Computed values

Calculations on BaSi/Si(110) with r2SCAN with HSE06 band edges yield an n-SBH of 0.471 eV and a p-SBH of 0.648 eV.
Calculations on P6/mmm YSi2(11-20) on F-43m AlAs(110) with r2SCAN+rVV10 with HSE06 band edges (remark: this method failed a lab check: a barrier's change between two metals on one substrate) yield an n-SBH of 0.722 eV and a p-SBH of 1.26 eV.
With r2SCAN+rVV10 with HSE06 band edges, we obtain for hexagonal TiSe(10-10) on orthorhombic KCuO2(010) (remark: this method failed a lab check: a barrier's change between two metals on one substrate) an n-SBH of 1.65 eV and a p-SBH of 1.29 eV.
With r2SCAN+rVV10 with HSE06 band edges, we obtain for the Fe(100)/monolayer MoSSe (Se side down) contact (remark: this method failed a lab check: a barrier's change between two contacts, against spectra) an n-SBH of 0.622 eV and a p-SBH of 1.33 eV.
Calculations on fcc Al(111) on rhombohedral CaMgC2O6(10-11) with r2SCAN+rVV10 with HSE06 band edges (remark: this method failed a lab check: a barrier's change between two metals on one substrate) yield an n-SBH of 2.38 eV and a p-SBH of 4.82 eV.
Calculations on Pm-3m ScAl3(110) on Cmcm NaAlF4(010) with r2SCAN+rVV10 with HSE06 band edges (remark: this method failed a lab check: a barrier's change between two metals on one substrate) yield an n-SBH of 1.75 eV and a p-SBH of 7.55 eV.
Calculations on P6/mmm SrPd5(10-10) on P-3m1 CaMg2As2(10-11) with r2SCAN+rVV10 with HSE06 band edges (remark: this method failed a lab check: a barrier's change between two metals on one substrate) yield an n-SBH of 0.998 eV and a p-SBH of 0.844 eV.
With r2SCAN+rVV10 with HSE06 band edges, we obtain for fcc Ag(111) on rhombohedral Ba3Nb2O8(0001) (remark: this method failed a lab check: a barrier's change between two metals on one substrate) an n-SBH of 3.77 eV and a p-SBH of 2.42 eV.
Calculations on antiperovskite Ti3AlN(110) on cubic ZnSe(110) with r2SCAN+rVV10 with HSE06 band edges (remark: this method failed a lab check: a barrier's change between two metals on one substrate) yield an n-SBH of 0.848 eV and a p-SBH of 1.49 eV.
With r2SCAN+rVV10 with HSE06 band edges, we obtain for Fm-3m Ag(111) on P63/mmc MoSe2(0001), fit 2 (remark: this method failed a lab check: a barrier's change between two metals on one substrate) an n-SBH of 0.369 eV and a p-SBH of 1.03 eV.
With r2SCAN+rVV10 with HSE06 band edges, we obtain for NiAs-type RhTe(10-10) on cubic ZnGa2O4(110) (remark: this method failed a lab check: a barrier's change between two metals on one substrate) an n-SBH of 1.49 eV and a p-SBH of 2.93 eV.
Calculations on Fm-3m Ir(100) on I4/mmm Ba2SnO4(001) with r2SCAN+rVV10 with HSE06 band edges (remark: this method failed a lab check: a barrier's change between two metals on one substrate) yield an n-SBH of 1.44 eV and a p-SBH of 2.98 eV.
With r2SCAN+rVV10 with HSE06 band edges, we obtain for fcc Pb(111) on rhombohedral RbSmO2(0001) (remark: this method failed a lab check: a barrier's change between two metals on one substrate; 4f levels left out) an n-SBH of 4.17 eV and a p-SBH of 0.713 eV.
Calculations on R32 Ni3S2(01-12) on Pnma P2O5(100) with r2SCAN+rVV10 with HSE06 band edges (remark: this method failed a lab check: a barrier's change between two metals on one substrate) yield an n-SBH of 0.979 eV and a p-SBH of 6.63 eV.
Calculations on fcc Pt(100) on tetragonal BaO2(110), fit 3 with r2SCAN+rVV10 with HSE06 band edges (remark: this method failed a lab check: a barrier's change between two metals on one substrate) yield an n-SBH of 1.13 eV and a p-SBH of 2.73 eV.
Calculations on Fm-3m YP(100) on Cmcm BaPdS2(010) with r2SCAN+rVV10 with HSE06 band edges (remark: this method failed a lab check: a barrier's change between two metals on one substrate) yield an n-SBH of 0.159 eV and a p-SBH of 1.04 eV.